Calculated properties

Compound  Case  Functional  Remark  Result
α-cristobalite SiO2(101) with 4.9 single silanols per nm²  reaction O-H* + Co(EtCp)2 → O-Co(EtCp)* + EtCpH (first ligand exchange), 1.63 nm² cell  RPBE//r²SCAN+rVV10  r2SCAN+rVV10 missed its lab check on barriers; a spin crossing wasn't calculated  activation barrier relative to the adsorbed state 1.79 eV; apparent activation energy (TS relative to the separated reactants) 2.02 eV; reverse barrier from the adsorbed products 0.67 eV
(Nd, Al) co-substituted perovskite CaTiO3 (4 Nd on Ca sites and 4 Al on Ti sites per 8 formula units)  P1, one SQS, σ_ij = 0, pseudocubic frame with a ≤ b ≤ c  LDA  not checked against measurements; the perovskite cell's tilts and polarity may come from its cation order; the cell is polar, so this may be a frozen ferroelectric's response; includes local shifts around the defects  ionic polarisation (point-charge model, formal valences) 2.0 μC cm⁻²